First-principles data

Task: estimate the HSE06 ΔSCF on r2SCAN+rVV10 geometries result for a C atom (in C9H27N3Sn; bonded to 3 H and C; one of 2 alike) of reacted Sn(iPr)(NMe2)3 (turned into C9H27N3Sn (with H2 from the slab, on O)) on (101) face of alpha-cristobalite SiO2 carrying 4.9 hydroxyls per square nanometre as single silanols (coverage 0.61 per nm²) (remark: not checked against measurements; other products may be lower).
Answer: core-level C 1s binding-energy shift (relative to C bonded to 3 H and C in gaseous Sn(iPr)(NMe2)3) 0.01 eV

Task: estimate the r2SCAN ΔSCF on r2SCAN+rVV10 geometries result for a C atom (in C2H3O2; bonded to 2 O and C) of reacted acetic acid (split into C2H3O2 (on Hf) and H (on O)) on OH-terminated m-HfO2(001) (7.6 bridging OH nm⁻²) (coverage 0.95 per nm²) (remark: not checked against measurements; other products may be lower; less sure, as electrons probably drifted into a level that the hole pulls down).
Answer: core-level C 1s binding-energy shift (relative to C bonded to 2 O and C in gaseous AcOH) -1.65 eV and final-state (screening) part of the C 1s shift (relative to C bonded to 2 O and C in gaseous AcOH) -1.73 eV

Task: estimate the r2SCAN ΔSCF on r2SCAN+rVV10 geometries result for a C atom (in C8H24N4Ta; bonded to 3 H and N; one of 8 alike) of the adsorbed product of the step O-H* + Ta(NMe2)5 → O-Ta(NMe2)4* + HNMe2 on α-Al2O3 (0001) (hydroxylated, bridging OH: 15.3 nm⁻²) (coverage 0.73 per nm²) (remark: not checked against measurements; the product may have lower forms).
Answer: core-level C 1s binding-energy shift (relative to C bonded to 3 H and N in gaseous Ta(NMe2)5) -1.21 eV, initial-state part of the C 1s shift (relative to C bonded to 3 H and N in gaseous Ta(NMe2)5) -0.42 eV and final-state (screening) part of the C 1s shift (relative to C bonded to 3 H and N in gaseous Ta(NMe2)5) -0.79 eV

Q: What does r2SCAN ΔSCF on r2SCAN+rVV10 geometries give for a C atom (in C2H5S; bonded to 3 H and C) of the adsorbed product of the step EtSH → SEt* + H* (EtSH dissociates at a bond to H) on bare Mo(110) (coverage 0.89 per nm²) (remark: not checked against measurements; the product may have lower forms)?
A: The core-level C 1s binding-energy shift (relative to C bonded to 3 H and C in gaseous EtSH, after adding the adsorbate-free surface's work function) is -1.10 eV, the initial-state part of the C 1s shift (relative to C bonded to 3 H and C in gaseous EtSH, after adding the adsorbate-free surface's work function) is 0.86 eV and the final-state (screening) part of the C 1s shift (relative to C bonded to 3 H and C in gaseous EtSH, after adding the adsorbate-free surface's work function) is -1.96 eV.

Q: What does RPBE ΔSCF on r2SCAN+rVV10 geometries give for a C atom (in CH3; bonded to 3 H, and to 3 Ru of the surface) of reacted SiMe3(NHSiMe3) (split into C5H16NSi2 (on Ru) and CH3 (on Ru)) on Ru(0001) (clean surface) (coverage 0.99 per nm²) (remark: not checked against measurements; other products may be lower)?
A: The core-level C 1s binding-energy shift (relative to C bonded to 3 H and Si in gaseous SiMe3(NHSiMe3), after adding the adsorbate-free surface's work function) is -0.16 eV.

Q: What does r2SCAN ΔSCF on r2SCAN+rVV10 geometries give for a C atom (in C5H8O2; bonded to 2 C and O) of reacted acetylacetone (enol) (inserted into a surface Si-Si bond) on Si(100)-(2×1), with one NH2 and one H on each dimer, and every NH2 on the same side of the row (coverage 0.85 per nm²) (remark: not checked against measurements; other products may be lower)?
A: The core-level C 1s binding-energy shift (relative to C bonded to O and 2 C in gaseous Hacac, 1.31, 1.38 and 1.49 Å from its heavy neighbours) is -2.55 eV, the initial-state part of the C 1s shift (relative to C bonded to O and 2 C in gaseous Hacac, 1.31, 1.38 and 1.49 Å from its heavy neighbours) is -0.88 eV and the final-state (screening) part of the C 1s shift (relative to C bonded to O and 2 C in gaseous Hacac, 1.31, 1.38 and 1.49 Å from its heavy neighbours) is -1.67 eV.

Task: estimate the PBEsol ΔSCF on r2SCAN+rVV10 geometries result for a C atom (in C4H12NSi; bonded to 3 H and C; one of 3 alike) of the adsorbed product of the step N-H* + SiH2(NHtBu)2 → N-SiH2(NHtBu)* + tBuNH2 on NH2/NH-terminated β-Si3N4(0001) with 6.0 NH2 nm⁻² and 6.0 NH nm⁻² (coverage 0.67 per nm²) (remark: not checked against measurements; the product may have lower forms).
Answer: core-level C 1s binding-energy shift (relative to C bonded to 3 H and C in gaseous SiH2(NHtBu)2) -0.88 eV